First-principles data

Task: estimate the HSE06 result for Pd5Mn (#189) (remark: not the ground state).
Answer: minimum optical phonon frequency ω_min at the Γ point (imaginary modes negative) 90.81 cm⁻¹

Q: What does HSE06 give for FeMnCo2 (#123)?
A: The density of electronic states g(E) within roughly 0.4 eV on either side of the Fermi level is 0.420 states/eV per atom, the spin polarisation near the Fermi level is -52.32 %, the highest Γ-point phonon frequency of the simulation cell is 298.1 cm⁻¹ and the largest single-site spin moment (m_max) is 3.763 μ_B.